Calculated properties

Sr3CdBr8 (C222) | r2SCAN+rVV10 shifted to the HSE06 gap | long-wavelength index of refraction 1.73 | ε_∞ 2.99 | index of refraction n for 589 nm light 1.76 | static electronic birefringence 0.015 | double refraction for 589 nm light 0.017 | reciprocal dispersive power 32
LiKSe (P4/nmm) | r2SCAN shifted to the HSE06 gap | long-wavelength index of refraction 1.97 | ε_∞ 3.88 | index of refraction n for 589 nm light 2.05 | static electronic birefringence 0.013 | double refraction for 589 nm light 0.017 | reciprocal dispersive power 16
Y4CaSi3O13 (P63) | r2SCAN shifted to the HSE06 gap | long-wavelength index of refraction 1.80 | ε_∞ 3.25 | index of refraction n for 589 nm light 1.82 | static electronic birefringence 0.005 | double refraction for 589 nm light 0.005 | reciprocal dispersive power 57 [expt.: Y4CaSi3O13 (P63/m): refractive index = 1.816 (single crystal, along c, 300 K, Nd-doped)]
Ba2HfTe4 (P21/m) | r2SCAN+rVV10 shifted to the HSE06 gap | long-wavelength index of refraction 2.56 | ε_∞ 6.55 | index of refraction n for 589 nm light 2.90 | static electronic birefringence 0.022 | double refraction for 589 nm light 0.133 | direct absorption onset at α = 1 μm⁻¹ 2.47 eV